DFT results

harmonic transition-state theory on RPBE//rev-vdW-DF2 predicts that the reaction AlH3(N(CH3)3)* → AlH2(N(CH3)3)* + H* on Al/Ni-terminated NiAl(110) precovered with 3.0 (EtCp) per nm² (1.64 nm² of surface per periodic cell) (remark: may be too fast, as any rise to the separated fragments isn't counted) has a log10 k_fwd (s⁻¹) at 200 °C of 13.0, a log10 k_fwd (s⁻¹) at 300 °C of 13.1 and a log10 k_fwd (s⁻¹) at 400 °C of 13.1.
harmonic transition-state theory on r2SCAN+rVV10//rev-vdW-DF2 gives AlI(ads) → Al(ads) + I(ads) on RhAl(110) (Al/Rh termination) with 7.9 P nm⁻² preadsorbed (1.01 nm² of surface per periodic cell) (remark: the same calculation in rev-vdW-DF2 missed its lab check on clean surfaces' barriers; the surface itself rearranges; the layer rearranges into a lower form than its reference; the layer has a lower arrangement that the search missed; counts from the reactant's rearranged layer; the search may have missed a lower arrangement of the layer) a log10 k_fwd (s⁻¹) at 200 °C of -4.3, a log10 k_fwd (s⁻¹) at 300 °C of -1.4 and a log10 k_fwd (s⁻¹) at 400 °C of 0.6.
harmonic transition-state theory on RPBE//rev-vdW-DF2 gives the reaction TiCl* → Ti* + Cl* on Al-terminated Al3Ti(110) precovered with 5.7 Al(CH3) per nm² (1.4 nm² cell) (remark: the layer has a lower arrangement that the search missed; the search may have missed a lower arrangement of the layer; no saddle, and the path may rise further) a log10 k_fwd (s⁻¹) at 200 °C of 3.4, a log10 k_fwd (s⁻¹) at 300 °C of 5.0 and a log10 k_fwd (s⁻¹) at 400 °C of 6.1.
harmonic transition-state theory on rev-vdW-DF2 predicts that the reaction Ru(Me-amd)2(CO)2* + O* → Ru(Me-amd)(CO)2* + CH3NC(CH3)(O)NCH3* on Ru(10-15) precovered with 5.9 O per nm² (1.69 nm² cell, Me-amd: N,N'-dimethylacetamidinate) (remark: this method missed its lab check on clean surfaces' barriers; the layer rearranges into a higher form than its reference, and a lower one may exist; the search may have missed a lower arrangement of the layer; the path's real top is probably higher; only an estimate, as no saddle converged; may be too fast, as any rise to the separated fragments isn't counted) has a log10 k_fwd (s⁻¹ per site, unit coverages) at 200 °C of -1.8, a log10 k_fwd (s⁻¹ per site, unit coverages) at 300 °C of 0.5 and a log10 k_fwd (s⁻¹ per site, unit coverages) at 400 °C of 2.2.
harmonic transition-state theory on r2SCAN+rVV10//rev-vdW-DF2 predicts that the reaction Cu(CF2C(O)CHC(CF3)O)(hfac)* → Cu(hfac)* + CF2C(O)CHC(CF3)O* on Al/Cu-terminated η2-CuAl(001) (axes b < c < a) (hfac: hexafluoroacetylacetonate) (remark: the same calculation in rev-vdW-DF2 missed its lab check on barriers; the barrier may be too low, as DFT didn't follow the whole path) has a log10 k_fwd (s⁻¹) at 200 °C of 10.5, a log10 k_fwd (s⁻¹) at 300 °C of 10.9, a log10 k_fwd (s⁻¹) at 400 °C of 11.2 and a log₁₀(k_−1/s⁻¹), reverse step, per site with θ = 1 for each reacting adsorbate, T = 300 °C of 3.7.
harmonic transition-state theory on rev-vdW-DF2 predicts that *H2O → *OH + *H on the Hf/N-terminated HfN(100) facet (remark: this method missed its lab check on barriers) has a log10 k_fwd (s⁻¹) at 200 °C of 9.2, a log10 k_fwd (s⁻¹) at 300 °C of 9.6, a log10 k_fwd (s⁻¹) at 400 °C of 9.9, a log₁₀(k_−1/s⁻¹), reverse step, per site with θ = 1 for each reacting adsorbate, T = 300 °C of -3.2 and a log10 of the reaction probability per incident gas molecule at 300 °C of 0.0.
harmonic transition-state theory on r2SCAN+rVV10//rev-vdW-DF2 gives Ti(C6H6)2(ads) → Ti(C6H6)(ads) + C6H6(ads) on Si-terminated TiSi2(111) (C54 phase) precovered with 5.5×10¹⁴ I atoms/cm² (1.82 nm² of surface per periodic cell) (remark: the same calculation in rev-vdW-DF2 missed its lab check on clean surfaces' barriers; DFT didn't follow the whole path; may be too fast, as any rise to the separated fragments isn't counted) a log10 k_fwd (s⁻¹) at 200 °C of 10.1, a log10 k_fwd (s⁻¹) at 300 °C of 10.6, a log10 k_fwd (s⁻¹) at 400 °C of 11.0 and a log₁₀ of the reaction probability per gas-surface collision at 300 °C, without blocking by the layer of 0.0.
harmonic transition-state theory on optB88-vdW//rev-vdW-DF2 gives the reaction CO* → C* + O* on Mo(110) precovered with 8.9 Cl per nm² (1.12 nm² cell) (remark: the same calculation in rev-vdW-DF2 missed its lab check on clean surfaces' barriers; the barrier may be too high, as the path starts above the reactants' lowest state) a log10 k_fwd (s⁻¹) at 200 °C of -2.6, a log10 k_fwd (s⁻¹) at 300 °C of 0.0 and a log10 k_fwd (s⁻¹) at 400 °C of 1.8.
harmonic transition-state theory on RPBE//rev-vdW-DF2 gives the reaction Si2H6* + Cl* → SiH3SiH2* + HCl* on Si-terminated tetragonal MoSi2(112) precovered with 4.8 Cl per nm² (1.24 nm² cell) (remark: the surface itself rearranges; the layer rearranges into a higher form than its reference, and a lower one may exist) a log10 k_fwd (s⁻¹ per site, unit coverages) at 200 °C of -1.6, a log10 k_fwd (s⁻¹ per site, unit coverages) at 300 °C of 0.9, a log10 k_fwd (s⁻¹ per site, unit coverages) at 400 °C of 2.7 and a log₁₀(k_−1/s⁻¹), reverse step, per site with θ = 1 for each reacting adsorbate, T = 300 °C of 6.4.
harmonic transition-state theory on RPBE//rev-vdW-DF2 gives H2O2* dissociation to 2 OH* on Pt(111) a log10 k_fwd (s⁻¹) at 200 °C of 9.3, a log10 k_fwd (s⁻¹) at 300 °C of 9.9, a log10 k_fwd (s⁻¹) at 400 °C of 10.3, a log₁₀(k_−1/s⁻¹), reverse step, per site with θ = 1 for each reacting adsorbate, T = 300 °C of 0.1 and a log10 of the reaction probability per incident gas molecule at 300 °C of -6.3.
harmonic transition-state theory on optB88-vdW//rev-vdW-DF2 predicts that the reaction IrCp(CO)2* → Ir(cyclo[CCHCHCHCH])(CO)2* + H* on Ir(211) precovered with 7.7 O per nm² (1.82 nm² of surface per periodic cell) (remark: the same calculation in rev-vdW-DF2 missed its lab check on clean surfaces' barriers; an adsorbed state may be short-lived; may be too fast, as any rise to the separated fragments isn't counted; further bonds break past the saddle) has a log10 k_fwd (s⁻¹) at 200 °C of 6.6, a log10 k_fwd (s⁻¹) at 300 °C of 7.7 and a log10 k_fwd (s⁻¹) at 400 °C of 8.6.
harmonic transition-state theory on rev-vdW-DF2 gives the reaction NH3* + F* → NH2* + HF* on the Rh(100) surface (remark: this method missed its lab check on barriers; a lower minimum lies just before the saddle) a log10 k_fwd (s⁻¹ per site, unit coverages) at 200 °C of 6.3, a log10 k_fwd (s⁻¹ per site, unit coverages) at 300 °C of 7.3 and a log10 k_fwd (s⁻¹ per site, unit coverages) at 400 °C of 7.9.
harmonic transition-state theory on r2SCAN+rVV10//rev-vdW-DF2 predicts that Ta(CH3)2(NH2)Cl2* → Ta(CH3)(NH2)Cl2* + CH3* on TaN(10-11) (ε phase, N-term.) (remark: the same calculation in rev-vdW-DF2 missed its lab check on barriers; a bond is so stretched that an adsorbate may be little more than its pieces) has a log10 k_fwd (s⁻¹) at 200 °C of 10.6, a log10 k_fwd (s⁻¹) at 300 °C of 11.1 and a log10 k_fwd (s⁻¹) at 400 °C of 11.4.
harmonic transition-state theory on r2SCAN+rVV10//rev-vdW-DF2 predicts that Si2Cl6* → SiCl2SiCl3* + Cl* on Br-precovered, Si-terminated TaSi2(10-12) (6.5 Br/nm²) (1.53 nm² of surface per periodic cell) (remark: the same calculation in rev-vdW-DF2 missed its lab check on clean surfaces' barriers; the barrier may be too high, as the path starts above the reactants' lowest state; the layer rearranges into a higher form than its reference, and a lower one may exist; DFT didn't follow the whole path; may be too fast, as any rise to the separated fragments isn't counted) has a log10 k_fwd (s⁻¹) at 200 °C of -15.0, a log10 k_fwd (s⁻¹) at 300 °C of -10.3, a log10 k_fwd (s⁻¹) at 400 °C of -7.0 and a log₁₀ of the reaction probability per gas-surface collision at 300 °C, without blocking by the layer of -23.6.
harmonic transition-state theory on r2SCAN+rVV10//rev-vdW-DF2 predicts that the reaction hfac* + HI* → Hhfac* + I* on Cu(111) (Hhfac: hexafluoroacetylacetone (enol), hfac: hexafluoroacetylacetonate) (remark: the same calculation in rev-vdW-DF2 missed its lab check on barriers; the path may rise further; only an estimate, as no saddle converged) has a log10 k_fwd (s⁻¹ per site, unit coverages) at 200 °C of 12.0, a log10 k_fwd (s⁻¹ per site, unit coverages) at 300 °C of 12.1, a log10 k_fwd (s⁻¹ per site, unit coverages) at 400 °C of 12.2 and a log₁₀(k_−1/s⁻¹), reverse step, per site with θ = 1 for each reacting adsorbate, T = 300 °C of 2.4.
harmonic transition-state theory on optB88-vdW//rev-vdW-DF2 predicts that the reaction cyclo[C(CH3)(SiH)CHCHCHCH]* → (MeCp)* + SiH* on Si-terminated HfSi(210) (axes b < c < a) (remark: the same calculation in rev-vdW-DF2 missed its lab check on barriers) has a log10 k_fwd (s⁻¹) at 200 °C of 7.8, a log10 k_fwd (s⁻¹) at 300 °C of 8.8, a log10 k_fwd (s⁻¹) at 400 °C of 9.4 and a log₁₀(k_−1/s⁻¹), reverse step, per site with θ = 1 for each reacting adsorbate, T = 300 °C of 3.6.